Relaxed structures from a DFT study of Hf on Au's site at the 1/2⟨110⟩ edge dislocation in Au (Fm-3m)

They can include metastable forms and reference structures, such as a clean host or a free molecule. Learned potentials proposed many of the starting structures, and made any amorphous part.

The defect in the dipole's cell (Au743Hf), relaxed in PBEsol with the first 504 atoms held:
744
Lattice="45.2454 0 0 0.075 28.1256 2.5003 0 0 10.0012" pbc="T T T"
Au 8.725 1.284 0.74
Au 23.876 1.319 0.722
Au 11.742 1.388 0.701
Au 14.77 1.437 0.68
Au 17.816 1.442 0.676
Au 20.855 1.407 0.688
Au 36.059 7.801 0.727
Au 38.954 7.782 0.73
Au 41.85 7.791 0.73
Au 44.748 7.834 0.726
Au 2.397 7.917 0.72
Au 30.279 7.947 0.721
Au 33.164 7.853 0.723
Au 5.265 8.04 0.729
Au 27.429 8.082 0.746
Au 2.692 1.002 0.824
Au 5.706 1.143 0.784
Au 8.085 8.195 0.786
Au 24.631 8.24 0.828
Au 44.934 0.892 0.854
Au 10.857 8.327 0.906
Au 21.872 8.342 0.965
Au 19.122 8.338 1.106
Au 13.607 8.359 1.054
Au 16.362 8.323 1.15
Au 13.216 3.692 1.431
Au 16.287 3.703 1.404
Au 19.368 3.695 1.414
Au 7.133 3.493 1.539
Au 25.469 3.533 1.517
Au 10.166 3.622 1.484
Au 22.427 3.647 1.46
Au 1.121 3.234 1.616
Au 43.388 3.154 1.634
Au 4.117 3.352 1.584
Au 40.397 10.148 1.553
Au 0.866 10.234 1.57
Au 34.683 10.187 1.561
Au 37.539 10.153 1.553
Au 43.256 10.17 1.56
Au 3.706 10.35 1.588
Au 31.834 10.263 1.575
Au 29.002 10.393 1.602
Au 6.524 10.511 1.628
Au 26.188 10.561 1.65
Au 0.771 17.392 1.59
Au 9.333 10.673 1.691
Au 23.378 10.706 1.72
Au 3.58 17.543 1.659
Au 6.395 17.71 1.705
Au 9.23 17.838 1.727
Au 12.082 17.915 1.736
Au 14.941 17.947 1.742
Au 17.8 17.95 1.741
Au 20.657 17.926 1.733
Au 23.508 17.863 1.718
Au 12.148 10.764 1.77
Au 14.959 10.774 1.836
Au 17.758 10.766 1.849
Au 20.563 10.766 1.799
Au 14.734 5.961 2.128
Au 17.836 5.956 2.11
Au 11.62 5.932 2.216
Au 20.948 5.943 2.174
Au 27.104 5.74 2.337
Au 8.536 5.837 2.303
Au 24.056 5.868 2.272
Au 38.944 5.437 2.425
Au 33.065 5.519 2.405
Au 36.009 5.46 2.419
Au 41.877 5.451 2.424
Au 44.818 5.5 2.414
Au 2.53 5.586 2.391
Au 30.101 5.614 2.378
Au 5.511 5.705 2.356
Au 41.815 12.536 2.389
Au 44.653 12.575 2.41
Au 2.242 12.672 2.435
Au 22.379 27.209 2.439
Au 13.37 27.258 2.431
Au 16.373 27.289 2.425
Au 19.377 27.273 2.427
Au 5.064 12.825 2.466
Au 7.881 12.995 2.504
Au 24.837 13.035 2.514
Au 10.707 13.117 2.546
Au 2.024 19.863 2.49
Au 4.35 26.916 2.527
Au 7.366 27.061 2.485
Au 10.372 27.181 2.451
Au 22.01 13.134 2.558
Au 13.537 13.169 2.586
Au 16.361 13.175 2.608
Au 19.182 13.169 2.596
Au 4.832 20.02 2.564
Au 7.691 20.152 2.58
Au 10.581 20.245 2.574
Au 13.479 20.298 2.568
Au 16.376 20.317 2.565
Au 19.271 20.307 2.564
Au 22.166 20.265 2.566
Au 1.331 26.782 2.569
Au 10.233 1.343 3.22
Au 13.253 1.419 3.188
Au 16.292 1.444 3.176
Au 19.338 1.43 3.18
Au 22.366 1.37 3.203
Au 34.611 7.822 3.225
Au 37.507 7.788 3.229
Au 40.402 7.783 3.231
Au 43.299 7.808 3.229
Au 0.952 7.87 3.223
Au 31.719 7.895 3.221
Au 3.836 7.973 3.221
Au 28.848 8.009 3.228
Au 6.682 8.115 3.25
Au 1.189 0.941 3.341
Au 4.198 1.07 3.305
Au 7.216 1.216 3.263
Au 26.023 8.162 3.279
Au 9.475 8.27 3.34
Au 0.808 15.003 3.265
Au 3.63 15.142 3.306
Au 6.448 15.313 3.343
Au 23.248 8.304 3.393
Au 9.273 15.454 3.371
Au 12.109 15.536 3.394
Au 20.619 15.545 3.396
Au 23.454 15.48 3.37
Au 14.947 15.566 3.411
Au 17.783 15.567 3.412
Au 6.047 22.423 3.434
Au 9.021 22.534 3.402
Au 11.973 22.612 3.381
Au 20.78 22.63 3.375
Au 14.911 22.654 3.371
Au 17.844 22.66 3.369
Au 12.233 8.358 3.48
Au 20.498 8.352 3.541
Au 3.036 22.29 3.481
Au 14.983 8.34 3.616
Au 17.743 8.322 3.647
Au 14.748 3.701 3.913
Au 17.829 3.701 3.905
Au 20.9 3.68 3.934
Au 26.984 3.461 4.044
Au 8.648 3.562 4.013
Au 23.95 3.597 3.988
Au 11.689 3.666 3.956
Au 41.903 3.13 4.138
Au 44.876 3.189 4.128
Au 2.616 3.289 4.102
Au 5.622 3.421 4.063
Au 38.968 10.148 4.053
Au 33.257 10.219 4.068
Au 36.11 10.166 4.057
Au 41.827 10.155 4.056
Au 44.685 10.196 4.064
Au 2.288 10.285 4.078
Au 30.415 10.321 4.086
Au 5.117 10.426 4.105
Au 27.593 10.475 4.123
Au 2.176 17.46 4.127
Au 7.929 10.596 4.157
Au 24.784 10.642 4.183
Au 10.74 10.73 4.23
Au 4.986 17.629 4.186
Au 7.81 17.78 4.218
Au 10.655 17.883 4.233
Au 13.511 17.936 4.24
Au 19.228 17.942 4.238
Au 22.084 17.901 4.227
Au 16.371 17.952 4.243
Au 4.433 24.638 4.248
Au 7.445 24.777 4.207
Au 10.434 24.886 4.177
Au 22.317 24.912 4.167
Au 13.409 24.956 4.161
Au 16.376 24.985 4.156
Au 19.343 24.97 4.157
Au 21.971 10.748 4.261
Au 13.555 10.776 4.307
Au 19.159 10.769 4.331
Au 1.404 24.503 4.301
Au 16.359 10.767 4.351
Au 16.286 5.958 4.608
Au 19.389 5.955 4.633
Au 22.508 5.913 4.725
Au 13.179 5.955 4.667
Au 7.017 5.772 4.833
Au 25.588 5.808 4.809
Au 10.07 5.893 4.764
Au 37.477 5.444 4.924
Au 40.41 5.44 4.926
Au 1.049 5.539 4.904
Au 43.346 5.471 4.921
Au 4.016 5.642 4.875
Au 31.586 5.562 4.893
Au 28.608 5.674 4.86
Au 43.234 12.549 4.899
Au 0.826 12.616 4.923
Au 0.639 19.795 4.93
Au 11.871 27.226 4.939
Au 20.878 27.247 4.931
Au 14.871 27.28 4.927
Au 17.875 27.287 4.926
Au 3.654 12.743 4.95
Au 6.472 12.912 4.985
Au 26.247 12.959 4.994
Au 9.293 13.065 5.025
Au 23.424 13.094 5.036
Au 3.421 19.942 5.036
Au 2.84 26.845 5.049
Au 5.859 26.99 5.006
Au 8.871 27.126 4.967
Au 23.88 27.16 4.952
Au 12.122 13.151 5.067
Au 14.95 13.175 5.101
Au 17.771 13.173 5.106
Au 20.595 13.158 5.079
Au 6.256 20.09 5.077
Au 9.134 20.204 5.078
Au 12.03 20.277 5.071
Au 14.928 20.312 5.066
Au 17.823 20.316 5.064
Au 20.719 20.291 5.065
Au 45.068 26.729 5.089
Au 8.725 1.284 5.741
Au 23.876 1.319 5.722
Au 11.742 1.388 5.702
Au 14.77 1.437 5.68
Au 17.816 1.442 5.676
Au 20.855 1.407 5.689
Au 36.059 7.801 5.728
Au 38.954 7.782 5.73
Au 41.85 7.791 5.731
Au 44.748 7.834 5.727
Au 2.397 7.917 5.721
Au 30.279 7.947 5.722
Au 33.164 7.853 5.723
Au 5.265 8.04 5.729
Au 27.429 8.082 5.746
Au 44.638 14.96 5.743
Au 2.692 1.002 5.825
Au 5.706 1.143 5.785
Au 8.085 8.195 5.787
Au 24.631 8.24 5.829
Au 2.22 15.065 5.786
Au 5.039 15.228 5.826
Au 44.934 0.892 5.855
Au 10.857 8.327 5.907
Au 7.859 15.39 5.858
Au 24.869 15.425 5.856
Au 10.69 15.503 5.884
Au 22.037 15.52 5.884
Au 13.528 15.556 5.904
Au 16.365 15.569 5.914
Au 19.2 15.56 5.907
Au 7.538 22.482 5.917
Au 10.499 22.578 5.89
Au 13.443 22.638 5.875
Au 19.311 22.649 5.871
Au 22.252 22.601 5.881
Au 16.378 22.661 5.87
Au 21.872 8.342 5.966
Au 1.511 22.229 6.014
Au 4.548 22.358 5.955
Au 19.122 8.338 6.106
Au 13.607 8.359 6.054
Au 16.362 8.323 6.15
Au 13.216 3.692 6.431
Au 16.287 3.703 6.404
Au 19.368 3.695 6.415
Au 7.133 3.493 6.54
Au 25.469 3.533 6.517
Au 10.166 3.622 6.485
Au 22.427 3.648 6.46
Au 1.121 3.234 6.617
Au 43.388 3.154 6.635
Au 4.117 3.352 6.585
Au 40.397 10.148 6.554
Au 0.866 10.234 6.57
Au 34.683 10.187 6.562
Au 37.539 10.153 6.554
Au 43.256 10.17 6.56
Au 3.706 10.35 6.589
Au 31.834 10.263 6.576
Au 29.002 10.393 6.602
Au 6.524 10.511 6.628
Au 26.188 10.561 6.65
Au 0.771 17.392 6.591
Au 9.333 10.673 6.692
Au 23.378 10.706 6.721
Au 3.58 17.543 6.66
Au 6.395 17.71 6.705
Au 9.23 17.838 6.727
Au 12.082 17.915 6.737
Au 14.941 17.947 6.742
Au 17.8 17.95 6.742
Au 20.657 17.926 6.733
Au 23.508 17.863 6.719
Au 5.942 24.71 6.727
Au 8.942 24.836 6.69
Au 11.923 24.926 6.667
Au 20.829 24.947 6.661
Au 14.893 24.976 6.658
Au 17.859 24.983 6.656
Au 12.148 10.764 6.77
Au 14.959 10.774 6.837
Au 17.758 10.766 6.85
Au 20.563 10.766 6.8
Au 2.92 24.567 6.774
Au 14.734 5.961 7.129
Au 17.836 5.956 7.11
Au 11.62 5.933 7.217
Au 20.948 5.943 7.175
Au 27.104 5.74 7.338
Au 8.536 5.837 7.304
Au 24.056 5.868 7.272
Au 38.944 5.437 7.426
Au 33.065 5.519 7.405
Au 36.009 5.46 7.42
Au 41.877 5.451 7.425
Au 44.818 5.5 7.414
Au 2.53 5.586 7.392
Au 30.101 5.614 7.378
Au 5.511 5.705 7.356
Au 41.815 12.536 7.39
Au 44.653 12.575 7.411
Au 2.242 12.672 7.436
Au 22.379 27.209 7.44
Au 13.37 27.258 7.432
Au 16.373 27.289 7.426
Au 19.377 27.273 7.427
Au 5.064 12.825 7.467
Au 7.881 12.995 7.505
Au 24.837 13.035 7.515
Au 10.707 13.117 7.547
Au 2.024 19.863 7.491
Au 4.35 26.916 7.527
Au 7.366 27.061 7.486
Au 10.372 27.181 7.452
Au 22.01 13.134 7.559
Au 13.537 13.169 7.587
Au 16.361 13.175 7.608
Au 19.182 13.169 7.597
Au 4.832 20.02 7.564
Au 7.691 20.152 7.581
Au 10.581 20.245 7.575
Au 13.479 20.298 7.568
Au 16.376 20.317 7.565
Au 19.271 20.307 7.565
Au 22.166 20.265 7.567
Au 1.331 26.782 7.57
Au 10.233 1.343 8.22
Au 13.253 1.419 8.188
Au 16.292 1.444 8.177
Au 19.338 1.43 8.18
Au 22.366 1.37 8.203
Au 34.611 7.822 8.226
Au 37.507 7.788 8.23
Au 40.402 7.783 8.231
Au 43.299 7.808 8.229
Au 0.952 7.87 8.224
Au 31.719 7.895 8.221
Au 3.836 7.973 8.222
Au 28.848 8.009 8.229
Au 1.189 0.941 8.341
Au 4.198 1.07 8.306
Au 7.216 1.216 8.263
Au 6.682 8.115 8.25
Au 26.023 8.162 8.279
Au 9.475 8.27 8.34
Au 0.808 15.003 8.265
Au 3.63 15.142 8.307
Au 6.448 15.313 8.344
Au 23.248 8.304 8.393
Au 9.273 15.454 8.372
Au 12.109 15.536 8.395
Au 20.619 15.545 8.397
Au 23.454 15.48 8.37
Au 14.947 15.566 8.411
Au 17.783 15.567 8.413
Au 6.047 22.423 8.435
Au 9.021 22.534 8.402
Au 11.973 22.612 8.381
Au 20.78 22.63 8.375
Au 14.911 22.654 8.372
Au 17.844 22.66 8.37
Au 12.233 8.358 8.481
Au 20.498 8.352 8.541
Au 3.036 22.29 8.481
Au 14.983 8.34 8.616
Au 17.743 8.322 8.647
Au 14.749 3.701 8.913
Au 17.829 3.701 8.905
Au 20.9 3.68 8.934
Au 26.984 3.461 9.044
Au 8.648 3.562 9.013
Au 23.95 3.597 8.989
Au 11.689 3.666 8.957
Au 41.903 3.13 9.139
Au 44.876 3.189 9.128
Au 2.616 3.289 9.102
Au 5.622 3.421 9.064
Au 38.968 10.148 9.053
Au 33.257 10.219 9.068
Au 36.11 10.166 9.057
Au 41.827 10.155 9.056
Au 44.685 10.196 9.065
Au 2.288 10.285 9.078
Au 30.415 10.321 9.087
Au 5.117 10.426 9.106
Au 27.593 10.475 9.123
Au 2.176 17.46 9.128
Au 7.928 10.596 9.157
Au 24.784 10.642 9.183
Au 10.74 10.73 9.23
Au 4.986 17.629 9.186
Au 7.81 17.78 9.219
Au 10.655 17.883 9.233
Au 13.511 17.936 9.24
Au 19.228 17.942 9.238
Au 22.084 17.901 9.227
Au 16.371 17.952 9.243
Au 4.433 24.638 9.249
Au 7.445 24.777 9.207
Au 10.434 24.886 9.177
Au 22.317 24.912 9.168
Au 13.409 24.956 9.161
Au 16.376 24.985 9.156
Au 19.343 24.97 9.158
Au 21.971 10.748 9.261
Au 13.555 10.776 9.308
Au 19.159 10.769 9.332
Au 1.404 24.503 9.301
Au 16.359 10.767 9.352
Au 16.286 5.958 9.609
Au 19.389 5.955 9.633
Au 22.508 5.913 9.726
Au 13.179 5.955 9.667
Au 7.017 5.772 9.833
Au 25.588 5.808 9.81
Au 10.07 5.893 9.765
Au 37.477 5.444 9.924
Au 40.41 5.44 9.926
Au 1.049 5.539 9.905
Au 43.346 5.471 9.921
Au 4.016 5.642 9.875
Au 31.586 5.562 9.893
Au 28.608 5.674 9.86
Au 43.234 12.549 9.9
Au 0.826 12.616 9.923
Au 0.639 19.795 9.93
Au 11.871 27.226 9.94
Au 20.878 27.247 9.932
Au 14.871 27.28 9.928
Au 17.875 27.287 9.926
Au 3.654 12.743 9.951
Au 6.472 12.912 9.985
Au 26.247 12.959 9.995
Au 9.293 13.065 10.026
Au 23.424 13.094 10.037
Au 3.421 19.942 10.036
Au 2.84 26.845 10.049
Au 5.859 26.99 10.006
Au 8.871 27.126 9.967
Au 23.88 27.16 9.953
Au 12.122 13.151 10.068
Au 14.95 13.175 10.101
Au 17.771 13.173 10.107
Au 20.595 13.158 10.08
Au 6.256 20.09 10.078
Au 9.134 20.204 10.079
Au 12.03 20.277 10.071
Au 14.928 20.312 10.066
Au 17.823 20.316 10.065
Au 20.719 20.291 10.066
Au 45.068 26.729 10.089
Au 44.638 14.96 10.743
Au 2.22 15.065 10.787
Au 5.039 15.228 10.826
Au 7.859 15.39 10.859
Au 24.869 15.425 10.856
Au 10.69 15.503 10.884
Au 22.037 15.52 10.884
Au 13.528 15.556 10.905
Au 16.365 15.569 10.915
Au 19.2 15.56 10.907
Au 7.538 22.482 10.917
Au 10.499 22.578 10.89
Au 13.443 22.638 10.875
Au 19.311 22.649 10.872
Au 22.252 22.601 10.882
Au 16.378 22.661 10.87
Au 1.511 22.229 11.014
Au 4.548 22.358 10.956
Au 5.941 24.71 11.727
Au 8.942 24.836 11.691
Au 11.923 24.926 11.668
Au 20.829 24.947 11.661
Au 14.893 24.976 11.658
Au 17.859 24.983 11.656
Au 2.92 24.567 11.774
Au 32.925 0.919 0.846
Au 29.908 1.049 0.816
Au 26.898 1.183 0.768
Au 35.934 0.844 0.864
Au 38.943 0.821 0.871
Au 41.936 0.826 0.868
Au 37.454 3.125 1.636
Au 40.425 3.122 1.641
Au 34.483 3.178 1.622
Au 31.5 3.263 1.604
Au 28.49 3.394 1.57
Au 31.97 17.414 1.593
Au 29.16 17.578 1.653
Au 26.344 17.747 1.697
Au 38.978 19.783 2.13
Au 41.747 19.747 2.205
Au 36.202 19.781 2.187
Au 36.145 12.546 2.392
Au 38.98 12.532 2.38
Au 33.308 12.596 2.415
Au 30.476 12.709 2.441
Au 33.468 19.756 2.38
Au 44.501 19.75 2.358
Au 27.656 12.872 2.475
Au 30.704 19.885 2.491
Au 28.403 26.956 2.515
Au 25.386 27.098 2.47
Au 27.909 20.058 2.555
Au 25.053 20.184 2.571
Au 34.451 26.726 2.602
Au 37.488 26.67 2.619
Au 40.524 26.656 2.614
Au 43.558 26.691 2.603
Au 31.416 26.826 2.567
Au 25.387 1.255 3.245
Au 34.752 14.95 3.224
Au 37.576 14.93 3.189
Au 40.396 14.926 3.188
Au 43.224 14.935 3.221
Au 34.428 0.882 3.349
Au 31.42 0.978 3.332
Au 28.409 1.108 3.294
Au 31.921 15.026 3.266
Au 29.1 15.183 3.306
Au 26.282 15.355 3.341
Au 37.435 0.825 3.368
Au 40.437 0.813 3.371
Au 43.435 0.853 3.363
Au 26.697 22.461 3.428
Au 23.729 22.563 3.391
Au 32.802 22.211 3.547
Au 29.708 22.327 3.461
Au 42.109 22.136 3.644
Au 35.848 22.162 3.635
Au 45.219 22.18 3.553
Au 38.998 22.145 3.656
Au 38.989 17.338 3.936
Au 36.19 17.332 3.971
Au 41.793 17.322 3.968
Au 44.608 17.347 4.049
Au 35.969 3.142 4.135
Au 38.939 3.117 4.14
Au 32.994 3.211 4.12
Au 29.999 3.323 4.09
Au 33.372 17.348 4.065
Au 30.565 17.492 4.129
Au 27.756 17.67 4.179
Au 24.929 17.811 4.21
Au 28.316 24.678 4.239
Au 25.306 24.814 4.194
Au 31.348 24.534 4.291
Au 37.461 24.404 4.38
Au 40.541 24.394 4.379
Au 43.605 24.415 4.352
Au 34.392 24.459 4.377
Au 37.608 19.78 4.636
Au 40.373 19.77 4.648
Au 34.858 19.74 4.788
Au 43.127 19.733 4.781
Au 34.54 5.486 4.913
Au 37.563 12.535 4.883
Au 40.397 12.532 4.882
Au 31.89 12.644 4.927
Au 34.726 12.566 4.9
Au 32.096 19.831 4.932
Au 29.065 12.787 4.958
Au 29.319 19.984 5.035
Au 29.912 26.883 5.038
Au 26.893 27.03 4.993
Au 26.487 20.126 5.07
Au 23.612 20.23 5.07
Au 35.968 26.689 5.112
Au 39.008 26.659 5.116
Au 42.044 26.666 5.112
Au 32.929 26.765 5.085
Au 36.166 14.93 5.705
Au 38.987 14.928 5.683
Au 41.81 14.925 5.701
Au 32.929 0.914 5.846
Au 29.918 1.038 5.815
Au 26.898 1.183 5.768
Au 33.336 14.97 5.752
Au 30.51 15.1 5.788
Au 27.692 15.273 5.824
Au 35.927 0.838 5.863
Au 38.933 0.811 5.87
Au 41.936 0.827 5.868
Au 28.2 22.398 5.947
Au 25.21 22.517 5.909
Au 31.219 22.265 6.015
Au 43.663 22.149 6.101
Au 34.327 22.169 6.102
Au 37.472 22.146 6.162
Au 40.554 22.137 6.167
Au 37.596 17.335 6.444
Au 40.394 17.329 6.443
Au 34.789 17.334 6.512
Au 43.201 17.324 6.507
Au 37.452 3.121 6.637
Au 40.421 3.117 6.64
Au 34.483 3.172 6.626
Au 31.501 3.26 6.605
Au 28.495 3.389 6.569
Au 31.968 17.42 6.594
Au 29.161 17.585 6.657
Au 26.345 17.748 6.697
Au 26.809 24.749 6.717
Au 23.809 24.868 6.68
Au 45.13 24.45 6.828
Au 32.866 24.48 6.829
Au 29.83 24.603 6.764
Au 35.927 24.409 6.872
Au 39.007 24.397 6.882
Au 42.076 24.399 6.873
Au 39.001 19.783 7.123
Au 41.755 19.745 7.209
Au 36.246 19.759 7.192
Au 33.482 19.758 7.343
Au 36.143 12.541 7.391
Au 38.983 12.524 7.378
Au 33.306 12.592 7.417
Au 30.475 12.708 7.443
Au 44.505 19.749 7.357
Au 27.656 12.874 7.475
Au 30.723 19.902 7.496
Au 28.405 26.954 7.517
Au 25.385 27.099 7.471
Au 27.914 20.059 7.56
Au 25.055 20.183 7.572
Au 34.448 26.716 7.591
Au 37.481 26.666 7.612
Au 40.525 26.656 7.618
Au 43.559 26.691 7.603
Au 31.426 26.818 7.562
Au 25.387 1.255 8.245
Au 34.751 14.944 8.223
Au 37.585 14.909 8.186
Au 40.4 14.923 8.189
Au 43.224 14.935 8.222
Au 31.426 0.971 8.333
Au 28.408 1.109 8.291
Au 31.918 15.032 8.268
Au 29.1 15.188 8.306
Au 26.282 15.355 8.341
Au 37.43 0.819 8.37
Au 40.436 0.813 8.368
Au 34.429 0.874 8.354
Au 43.436 0.854 8.364
Au 26.702 22.461 8.424
Au 23.729 22.564 8.394
Au 29.71 22.328 8.494
Au 35.863 22.146 8.636
Au 42.107 22.136 8.643
Au 32.815 22.214 8.564
Au 45.217 22.181 8.556
Au 39.013 22.138 8.69
Au 38.997 17.327 8.936
Au 36.204 17.298 8.964
Au 41.797 17.32 8.972
Au 44.609 17.346 9.05
Au 35.969 3.142 9.134
Au 38.937 3.114 9.138
Au 32.994 3.211 9.119
Au 30.001 3.321 9.088
Au 33.381 17.358 9.052
Au 30.572 17.506 9.13
Au 27.757 17.67 9.18
Au 24.93 17.812 9.21
Au 28.32 24.677 9.243
Au 25.308 24.812 9.197
Au 31.332 24.543 9.286
Au 34.399 24.425 9.377
Au 37.477 24.403 9.365
Au 40.54 24.395 9.388
Au 43.605 24.415 9.353
Au 37.63 19.757 9.639
Au 34.881 19.729 9.746
Au 40.382 19.765 9.656
Au 43.132 19.734 9.782
Au 34.539 5.489 9.911
Au 37.562 12.534 9.885
Au 40.398 12.528 9.883
Au 31.891 12.646 9.928
Au 34.726 12.566 9.903
Au 32.136 19.839 9.937
Au 29.064 12.786 9.957
Au 29.337 19.981 10.032
Au 29.915 26.884 10.045
Au 26.893 27.029 9.991
Au 26.492 20.127 10.069
Au 23.613 20.23 10.07
Au 35.966 26.679 10.11
Au 39.002 26.656 10.12
Au 42.047 26.668 10.112
Au 32.937 26.752 10.084
Au 36.167 14.933 10.706
Au 38.988 14.924 10.685
Au 41.809 14.926 10.703
Au 33.337 14.978 10.747
Au 30.508 15.1 10.784
Au 27.691 15.271 10.825
Au 25.211 22.516 10.907
Au 31.301 22.274 11.026
Au 28.201 22.396 10.952
Hf 34.332 22.115 11.095
Au 37.378 22.148 11.141
Au 43.661 22.15 11.102
Au 40.549 22.139 11.174
Au 37.59 17.339 11.45
Au 40.389 17.33 11.446
Au 34.784 17.335 11.511
Au 43.199 17.325 11.509
Au 26.809 24.748 11.716
Au 23.808 24.868 11.679
Au 32.899 24.473 11.828
Au 45.131 24.45 11.828
Au 29.837 24.604 11.77
Au 35.888 24.398 11.868
Au 38.986 24.394 11.884
Au 42.077 24.399 11.873
